According to rev-vdW-DF2, the band of the umbrella of CH3 bonded to Si (3 modes per cell) at the reacting site after the step O-H* + SiMe3(NMe2) → O-SiMe3* + HNMe2 on α-cristobalite SiO$_{2}$(101) surface with 4.9 single silanol groups per nm² (lateral cell size 1.6 nm²) (remark: not checked against measurements; the product may have lower forms) has an IR band intensity per simulation cell (electric field along the surface normal) of 16 km/mol.